Simulation summary

With HSE06-D3(BJ)//r2SCAN+rVV10, we obtain for WF6 adsorbed on a full inhibitor layer of (dimethylamino)trimethylsilane (bound by SiMe3(NMe2) + H* → SiC3H9* + C2H7N; 2.8 per nm²), less one molecule per cell, on OH-terminated amorphous SiO2 (4.1 OH nm⁻²) (1.45 nm² cell) (remark: not checked against measurements; one patch of a glass that a learned potential made; the slab has a lower form) a molecular adsorption energy (negative if bound) of -0.47 eV.
Calculations on SiH3(NSi2H6) adsorbed on a full inhibitor layer of (dimethylamino)trimethylsilane (bound by SiMe3(NMe2) → SiC5H14N* + ½ H2; 2.0 per nm²), less one molecule per cell, on bare W(110) (1.48 nm² cell) with rev-vdW-DF2//r2SCAN+rVV10 (remark: not checked against measurements) yield a molecular adsorption energy (negative if bound) of -6.01 eV.
With HSE06-D3(BJ)//r2SCAN+rVV10, we obtain for tricarbonyl(trimethylenemethane)ruthenium adsorbed on a full inhibitor layer of butylamine (bound by BuNH2 → C4H11N*; 1.7 per nm²), less one molecule per cell, on amorphous Si3N4 with 4.3 NH2 and 4.3 NH per nm² (1.16 nm² cell) (remark: not checked against measurements; one patch of a glass that a learned potential made; the slab has a lower form) a molecular adsorption energy (negative if bound) of -0.81 eV.
Calculations on tetrakis(dimethylamido)hafnium adsorbed on a full inhibitor layer of pivalic acid (bound by tBuCOOH + OH* → C5H9O2* + H2O; 3.3 per nm²), less one molecule per cell, on amorphous HfO2 with 6.7 OH per nm² (1.19 nm² cell) with ωB97M-V//r2SCAN+rVV10 (remark: not checked against measurements; one patch of a glass that a learned potential made) yield a molecular adsorption energy (negative if bound) of -1.18 eV.
With rev-vdW-DF2//r2SCAN+rVV10, we obtain for dichlorobis(cyclopentadienyl)hafnium adsorbed on bare Ru(0001) (1.01 nm² cell) (remark: this method missed its lab check on desorption) a molecular adsorption energy (negative if bound) of -1.67 eV.
Calculations on MoOF4 adsorbed on amorphous Al2O3 with 7.2 OH per nm² (1.11 nm² cell) with optB88-vdW//r2SCAN+rVV10 (remark: not checked against measurements; one patch of a glass that a learned potential made; the reference surface relaxed to a lower form; the slab has a lower form) yield a molecular adsorption energy (negative if bound) of -1.94 eV.